Compound & System & Theory & Remark & Result \\
\hline
MoO(OH)Cl2* decomposition to MoO2Cl2* + H* over Mo/N-terminated β-Mo2N(001) & - & rev-vdW-DF2 & - & O-H bond length in the transition state (breaking bond) 1.31 angstrom; absolute value of the transition-state imaginary frequency, frozen slab 1467 cm^-1; net Bader charge of the adsorbate at the transition state -1.23 e; zero-point energy correction to the forward activation energy -0.14 eV \\
H2O_ad → OH_ad + H_ad on the (010) facet of ScSi terminated by both Sc and Si (axis lengths c < a < b) & - & rev-vdW-DF2 & - & O-H bond length in the transition state (breaking bond) 1.34 angstrom; absolute value of the transition-state imaginary frequency, frozen slab 963 cm^-1; net Bader charge of the adsorbate at the transition state -0.66 e; zero-point energy correction to the forward activation energy -0.20 eV \\
the reaction acac* + H2O* → Hacac* + OH* on Rh(211) & Hacac: acetylacetone (enol), acac: acetylacetonate & rev-vdW-DF2 & - & O-H bond length in the transition state (breaking bond) 1.29 angstrom; transition-state O–H distance for the bond being formed 1.15 angstrom; absolute value of the transition-state imaginary frequency, frozen slab 407 cm^-1; net Bader charge of the adsorbate at the transition state -0.50 e; zero-point energy correction to the forward activation energy -0.06 eV \\
the reaction CHOH* → HCO* + H* on Co/Si-terminated CoSi(100) & - & rev-vdW-DF2 & - & O-H bond length in the transition state (breaking bond) 1.38 angstrom; absolute value of the transition-state imaginary frequency, frozen slab 1145 cm^-1; net Bader charge of the adsorbate at the transition state -0.20 e; zero-point energy correction to the forward activation energy -0.21 eV \\
OH* + * → H* + O* on Si-terminated tetragonal MoSi2(112), with * a surface site & - & rev-vdW-DF2 & the surface itself rearranges & O-H bond length in the transition state (breaking bond) 1.29 angstrom; absolute value of the transition-state imaginary frequency, frozen slab 1483 cm^-1; net Bader charge of the adsorbate at the transition state -1.27 e; zero-point energy correction to the forward activation energy -0.16 eV \\
CH2OH(ads) → HCHO(ads) + H(ads) on the Mo(111) surface & - & rev-vdW-DF2 & - & O-H bond length in the transition state (breaking bond) 1.34 angstrom; absolute value of the transition-state imaginary frequency, frozen slab 1334 cm^-1; net Bader charge of the adsorbate at the transition state -0.88 e; zero-point energy correction to the forward activation energy -0.20 eV \\
H2O* + I* → HI* + OH* step on the (110) surface of IrAl with mixed Al/Ir termination & - & rev-vdW-DF2 & the saddle is mainly another motion than the bond's breaking & O-H bond length in the transition state (breaking bond) 3.23 angstrom; transition-state H–I distance for the bond being formed 1.67 angstrom; absolute value of the transition-state imaginary frequency, frozen slab 57 cm^-1; net Bader charge of the adsorbate at the transition state -0.64 e; zero-point energy correction to the forward activation energy -0.15 eV \\
the reaction CH3CH(CH3)OH* → CH3CH(CH3)O* + H* on Ir(111) precovered with 11.6 F per nm² & 1.03 nm² cell & rev-vdW-DF2 & - & O-H bond length in the transition state (breaking bond) 1.46 angstrom; absolute value of the transition-state imaginary frequency, frozen slab 1060 cm^-1; net Bader charge of the adsorbate at the transition state 0.25 e; zero-point energy correction to the forward activation energy -0.25 eV \\
dissociation of adsorbed CH3NCHC(CH2)OH into adsorbed CH3NCHC(CH2)O and an adsorbed H atom on Ni-terminated δ-Ni2Si(100) (axes b < a < c) & - & rev-vdW-DF2 & - & O-H bond length in the transition state (breaking bond) 1.50 angstrom; absolute value of the transition-state imaginary frequency, frozen slab 787 cm^-1; net Bader charge of the adsorbate at the transition state -0.59 e; zero-point energy correction to the forward activation energy -0.20 eV \\
H2O* dissociation to OH* + H* on O/Ru(10-15) with 8.9 O atoms/nm² & 1.35 nm² cell & rev-vdW-DF2 & the layer rearranges into a higher form than its reference, and a lower one may exist; the search may have missed a lower arrangement of the layer & O-H bond length in the transition state (breaking bond) 1.53 angstrom; absolute value of the transition-state imaginary frequency, frozen slab 935 cm^-1; net Bader charge of the adsorbate at the transition state -0.31 e; zero-point energy correction to the forward activation energy -0.23 eV \\
decomposition of chemisorbed or physisorbed COOH to surface-bound CO2 and H on Al/Sc-terminated Al3Sc(111) & - & rev-vdW-DF2 & - & O-H bond length in the transition state (breaking bond) 1.38 angstrom; absolute value of the transition-state imaginary frequency, frozen slab 1394 cm^-1; net Bader charge of the adsorbate at the transition state -1.56 e; zero-point energy correction to the forward activation energy -0.19 eV \\
CH3CH2OH(ads) → CH3CH2O(ads) + H(ads) on the W(110) surface & - & rev-vdW-DF2 & - & O-H bond length in the transition state (breaking bond) 1.20 angstrom; absolute value of the transition-state imaginary frequency, frozen slab 1220 cm^-1; net Bader charge of the adsorbate at the transition state -0.33 e; zero-point energy correction to the forward activation energy -0.18 eV \\
the reaction H2O* + I* → HI* + OH* on Si-terminated TaSi2(10-12) & - & rev-vdW-DF2 & - & O-H bond length in the transition state (breaking bond) 1.37 angstrom; transition-state H–I distance for the bond being formed 1.80 angstrom; absolute value of the transition-state imaginary frequency, frozen slab 462 cm^-1; net Bader charge of the adsorbate at the transition state -0.66 e; zero-point energy correction to the forward activation energy -0.15 eV \\
H2O* + Cl* → HCl* + OH* step on the (110) surface of CoAl with mixed Al/Co termination & - & rev-vdW-DF2 & - & O-H bond length in the transition state (breaking bond) 2.65 angstrom; transition-state H–Cl distance for the bond being formed 1.31 angstrom; absolute value of the transition-state imaginary frequency, frozen slab 153 cm^-1; net Bader charge of the adsorbate at the transition state -0.85 e; zero-point energy correction to the forward activation energy -0.11 eV \\
surface reaction H2O* + F* → HF* + OH* on the Al-terminated (001) surface of θ-CuAl2 & - & rev-vdW-DF2 & - & O-H bond length in the transition state (breaking bond) 2.31 angstrom; transition-state H–F distance for the bond being formed 0.94 angstrom; absolute value of the transition-state imaginary frequency, frozen slab 275 cm^-1; net Bader charge of the adsorbate at the transition state -1.01 e; zero-point energy correction to the forward activation energy -0.05 eV \\
CH3CH2OH(ads) → CH3CH2O(ads) + H(ads) on the Ni(111) surface & - & rev-vdW-DF2 & - & O-H bond length in the transition state (breaking bond) 1.51 angstrom; absolute value of the transition-state imaginary frequency, frozen slab 884 cm^-1; net Bader charge of the adsorbate at the transition state -0.37 e; zero-point energy correction to the forward activation energy -0.23 eV \\